Computed values

| Formula | Case | Theory | Remark | Result |
|---|---|---|---|---|
| silicon (100)-(2×1) with a single hydrogen on each dimer atom | etch step (*Si)2(*SiH)Si(OH) + H2O2(g) → (*Si)2Si(OH)2 + *SiH(OH) (H2O2 breaking the Si-Si dimer bond), surface unit cell of 1.18 nm² | rev-vdW-DF2//r2SCAN+rVV10 | not checked against measurements | adsorption energy before reaction (negative if bound) -0.39 eV; reaction energy (from the separated reactants to the product) -5.23 eV |
| SiO2(101) surface in the α-cristobalite phase with a silanol number of 4.9 OH/nm² (single silanols) | etch step (*O)SiF3 + MeOH(g) → *OH + SiF3(OCH3)(g) (MeOH breaking the last Si-O back bond; once the site has reacted with 2 HF), 1.63 nm² supercell | HSE06-D3(BJ)//r2SCAN+rVV10 with a ωB97M-V cluster correction | not checked against measurements | adsorption energy before reaction (negative if bound) -0.74 eV; reaction energy (from the separated reactants to the separated products) 0.28 eV; reaction energy (from the separated reactants to the adsorbed products, before desorption) -0.36 eV; desorption energy of the gaseous product 0.63 eV |
| clean Ge(001)-2x1, Si top layer | reaction SiH2Cl2(g) → SiHCl2* + H* (dissociative adsorption) at the two atoms of one dimer (bare Si and bare Si), surface cell area 2.56 nm² | HSE06-D3(BJ)//r2SCAN+rVV10 | not checked against measurements | adsorption energy before reaction (negative if bound) -0.63 eV; reaction energy (from the separated reactants to the product) -2.49 eV |
| Cl-covered Ge(001)-2×1 | reaction SiCl2(g) + Cl* → SiCl3* (insertion in a surface bond) at a surface Ge atom, 2.56 nm² cell | ωB97M-V//r2SCAN+rVV10 | not checked against measurements | adsorption energy before reaction (negative if bound) -0.31 eV; reaction energy (from the separated reactants to the product) -2.10 eV |
| bare amorphous InGaZnO4 surface | etch step *In + *OH + HF(g) → *In-F + H2O(g) (HF turning OH into H2O, with its F going to In; once the site has reacted with 1 HF), surface unit cell of 1.16 nm² | ωB97M-V//r2SCAN+rVV10 | not checked against measurements; one patch of a glass that a learned potential made | adsorption energy before reaction (negative if bound) -0.41 eV; reaction energy (from the separated reactants to the separated products) -0.01 eV; reaction energy (from the separated reactants to the adsorbed products, before desorption) -0.26 eV; desorption energy of the gaseous product 0.25 eV |